DFT results

## β-Si3N4(0001) surface terminated with 6.0 NH2 and 6.0 NH per nm², band of the N-H stretch of weakly hydrogen-bonded NH bonded to Hf and Si (one mode per cell) at the reacting site after the step N-Hf(NH2)(NEtMe)2* + NH3 → N-Hf(NH2)2(NEtMe)* + HNEtMe (earlier: Hf(NEtMe)4 binds at N-H and loses NEtMe as HNEtMe, then NH3 replaces the grafted group's NEtMe with NH2, releasing HNEtMe), simulation cell of 1.5 nm²
r2SCAN+rVV10 results
remark: not checked against measurements; the product may have lower forms
IR band intensity per simulation cell (electric field along the surface normal): 2.2 km/mol

## α-cristobalite SiO2(101) with 4.9 single silanols per nm², band of the O-H stretch of weakly hydrogen-bonded OH bonded to Si (one mode per cell) at the reacting site before the step O-SiH2I* + H2O → O-SiH2(OH)* + HI (earlier: SiH2I2 binds at O-H and loses I as HI), 1.6 nm² cell
PBEsol results
remark: not checked against measurements
IR band intensity per simulation cell (electric field along the surface normal): 180 km/mol

## hydroxylated m-HfO2(001) (7.6 μ-OH per nm²), band of the antisymmetric Hf-O stretch of O bonded to three Hf (the 2nd highest in wavenumber of 3 such; one mode per cell) at the reacting site before the step O-H* + (O)2HfCl2* → (O)3HfCl* + HCl (earlier: HfCl4 binds at O-H and loses Cl as HCl, then the grafted group loses Cl as HCl to another O-H; one surface proton had also moved), simulation cell of 1.1 nm²
r2SCAN+rVV10 results
remark: not checked against measurements
IR band intensity per simulation cell (electric field along the surface normal): 0.4 km/mol

## otherwise H-terminated Si(110), band of the antisymmetric C-H stretch of CH3 bonded to Si (2 modes per cell) at the reacting site after the step SiH3CH3(g) → SiH2CH3* + H* (at two bonded surface atoms (bare Si and bare Si)), simulation cell of 1.3 nm²
rev-vdW-DF2 results
remark: not checked against measurements; the product may have lower forms
IR band intensity per simulation cell (electric field along the surface normal): 2.5 km/mol